{"compound": "Ti-alloyed polar Pca2₁ Hf0.5Zr0.5O2 with Ti on 6.25% of cation sites", "system": "(111) film at 0% biaxial strain, one quasi-random Hf15Zr15Ti2O64 cell", "method": "r2SCAN meta-GGA", "remark": "not checked against measurements", "lattice constant a [Å]": 5.266, "lattice constant b [Å]": 5.029, "lattice constant c [Å]": 5.062}
{"compound": "AlIr", "space_group": "Pm-3m", "system": "F trapped at a vacancy of Al", "method": "r²SCAN+rVV10 on rescaled r²SCAN geometries", "remark": "not checked against measurements; the real crystal is probably full of vacancies, unlike this ideal one", "log10 of the vacancies per host atom needed to trap half of the F (100 °C)": -27.1, "log10 of the vacancies per host atom needed to trap half of the F (400 °C)": -15.0, "log10 of the vacancies per host atom needed to trap half of the F (800 °C)": -9.4}
{"compound": "alpha-quartz SiO2", "system": "C(O)-C(Si) associate, charge +1, spin 1/2, about C1 symmetry, nucleus: Si with 4 O at 1.59 to 1.70 Å, 4.01 Å from the atom with the most spin", "method": "r²SCAN on HSE06 geometries", "net spin on the atom (in its Voronoi cell) [electrons]": 0.003}
{"compound": "amorphous InGaZnO4 (cooled at 270 K/ps)", "system": "Zn atom (bonded to 4 O; 3.92 Å from the defect) at an O vacancy (charge +2; the missing O was bonded to 2 In and 2 Zn; nearest metals In at 2.2 Å, In at 2.4 Å, Zn at 2.7 Å, Zn at 2.9 Å and Zn at 3.1 Å)", "method": "r2SCAN meta-GGA", "remark": "not checked against measurements; a learned potential made the glass; without the cell's charged background, about 0.2 eV higher per unit of positive charge; with the core hole its sign may differ", "initial-state Zn 1s binding-energy shift (relative to its element's mean in the defect-free film) [eV]": 0.47, "initial-state Zn 1s binding-energy shift (relative to the same atom without the defect) [eV]": 0.31}
{"compound": "bare NiSi(010), in the setting Pnma, whose b is the shortest axis", "system": "C atom (bonded to O and 2 C, and to Si of the surface) of intact adsorbed acetone, coverage 0.89 per nm²", "method": "r²SCAN on r²SCAN+rVV10 geometries", "remark": "the thin slab distorts; the surface is metastable, as it has a lower form", "Bader charge of C (ground state) [e]": -0.07, "Bader charge of C (with the core hole, counting its charge) [e]": -0.77, "adsorbate's gain of Bader electrons with the core hole (which overstates the charge transfer)": 0.50}
{"compound": "a free-standing (111) film of 5 cation layers cut from polar orthorhombic (Pca21) ZrO2", "system": "polar axis c, with 3 HCl taken up on each face per 46 Å² cell", "method": "LDA on r²SCAN+rVV10 geometries", "remark": "not checked against measurements; it may have no barrier to the lower form; sensitive to the arrangement of H; only metastable", "vacuum level at the polarization's positive face minus that at its negative face [eV]": -1.83}
{"compound": "the aqueous reaction H2O + Ga(OH)2(OGa(OH)2(H2O))(H2O) → Ga(OH)3(H2O) + Ga(OH)3(H2O)", "system": "undissociated molecules at 1 mol/L in pure water, no explicit solvent", "method": "LC-ωPBE-D3(BJ)/SMD//B3LYP-D4", "remark": "checked against only a few measurements", "Gibbs energy of reaction at 25 °C [kJ/mol]": 40.7}
{"compound": "non-crystalline Si3N4 with 4.3 surface NH2 and 4.3 surface NH per square nanometer", "system": "reaction N-H* + Zr(NMe2)4 → N-Zr(NMe2)3* + HNMe2 (Zr(NMe2)4 = tetrakis(dimethylamido)zirconium), 1.16 nm² cell", "method": "ωB97M-V//r²SCAN+rVV10", "remark": "r2SCAN+rVV10 missed its lab check on barriers; crowded by its periodic images; its edge-sharing tetrahedra may be unusually reactive; one patch of a glass that a learned potential made; the slab has a lower form", "activation barrier (from the adsorbed state) [eV]": 0.31, "transition-state energy (relative to the separated reactants) [eV]": -1.00}
{"compound": "diamond cubic Si", "space_group": "Fd-3m", "system": "S on Si's site, in its lowest form at each charge", "method": "HSE06 hybrid DFT", "relaxation volume (charge +1, Fermi level at the valence band top) [Å³]": -0.3, "relaxation volume (charge +1, Fermi level at the conduction band bottom) [Å³]": -3.2, "slope of the formation energy with tensile biaxial strain in the (001) plane (charge +1, Fermi level at the valence band top) [meV/%]": 2, "slope of the formation energy with tensile strain under uniaxial stress along [110] (charge +1, Fermi level at the valence band top) [meV/%]": 1}
{"compound": "the gas-phase dissociative ionization e⁻ + Si2H5Cl → Si2H5 + Cl⁺ + 2 e⁻", "system": "parent molecule: chlorodisilane", "method": "CCSD(T)//ωB97X-D3(BJ)", "remark": "not checked against measurements", "thermochemical threshold energy at 0 K [eV]": 17.39}
{"compound": "N2H4 on EtCp-precovered Ru(0001) (1.3 EtCp/nm²)", "system": "1.59 nm² cell", "method": "optB88-vdW//rev-vdW-DF2", "remark": "the same calculation in rev-vdW-DF2 missed its lab check on clean surfaces; the clean surface's cell may differ in width", "change in adsorption energy from the clean surface (positive if weaker) [eV]": 0.26}
{"compound": "cleavage of the Si–N bond of the silicon nitride cluster model Si(NHSiH3)3-NH2 by HCl in aqueous solution", "system": "3 further explicit waters, etchant at 1 mol/L, its parts already together, an alternative to the lowest path found, direct path with no adduct", "method": "ωB97M-V/SMD//B3LYP-D4", "remark": "this method missed its lab check; ωB97M-V's Si-N barriers are far below those from measured etch rates", "Gibbs energy barrier at 25 °C (largest rise from the reactants or any minimum reached first) [kJ/mol]": 57.6}
{"compound": "gas-phase reaction Ge(hmds)2 + HF → GeF(hmds) + SiMe3(NHSiMe3)", "system": "hmds: bis(trimethylsilyl)amido", "method": "PBE0-D3(BJ)", "magnitude of the transition state's imaginary frequency [cm-1]": 384, "F-H distance in the transition state (breaking bond) [Å]": 1.083, "Ge-N distance in the transition state (breaking bond) [Å]": 2.051, "N-H distance in the transition state (forming bond) [Å]": 1.370, "Ge-F distance in the transition state (forming bond) [Å]": 2.343}
{"compound": "GaAs", "space_group": "F-43m", "system": "ordered alloy with Sb on 1 of 4 As sites, neutral Ga4As3Sb cell of symmetry P-43m, in tension along [111], other stresses relaxed", "method": "r2SCAN meta-GGA", "true tensile stress (at 15% tensile strain) [GPa]": 11.7, "true tensile stress (at 16.2% tensile strain) [GPa]": 11.5, "true tensile stress (at 17.5% tensile strain) [GPa]": 11.1}
{"compound": "GaN (wurtzite), Lu content 16.7% of cation sites", "system": "(0001) film at 0% biaxial strain, one quasi-random Ga40Lu8N48 cell", "method": "r²SCAN+rVV10", "remark": "this method missed its lab check", "optical permittivity perpendicular to c": 5.64, "optical permittivity along c": 5.78}
{"compound": "ordered Hf0.5Zr0.5O2", "space_group": "Pc", "system": "C(O)-C(O) associate, polar orthorhombic phase, Hf and Zr in alternate (001) planes, charge -2, on the O site with 2 Hf at 2.12 to 2.24 Å and 2 Zr at 2.15 to 2.26 Å and the O site with 2 Zr at 2.03 to 2.16 Å and 1 Hf at 2.13 Å", "method": "r2SCAN meta-GGA", "Bader charge of O (one atom 4.5 Å from the defect's centre) [e]": -1.33, "Bader charge of O (one atom 4.8 Å from the defect's centre) [e]": -1.35}